DFT results

formula & symmetry & case & functional & remark & net moment [μB per atom] \\
\hline
In$_{4}$Co & No. 72 & keeping the Mg$_{4}$Co lattice & hybrid DFT (HSE06) & doubtful & 0.28 \\
MnFe3Pt12 & Im-3m & - & DFT (PBEsol) & not the ground state & 1.09 \\